Within DFT (PBEsol), ScGaAl2O6 (Cm) is found to have a density of 4.440 g/cm³, a mean distance to the nearest neighbour of 1.886 Å, a lattice constant a of 10.86 Å, a lattice constant b of 2.957 Å, a lattice constant c of 6.404 Å and a β of the conventional cell of 105.8 °.
HgZn2Pb (F-43m) was studied in DFT-LDA, where its density of states within about 0.2 eV of the Fermi level equals 0.378 states/eV per atom and its mean Fermi velocity equals 11.36 10⁵ m/s.
Within DFT (r2SCAN), SnSi7 (Pm) is found to have a volume of 22 Å³/atom.
Within SevenNet-l3i5 (machine-learned potential), HfZr2TiN4 (C2) is found to have a transverse speed of sound in a polycrystal of 3.888 km/s and an elastic Debye temperature of 571.1 K.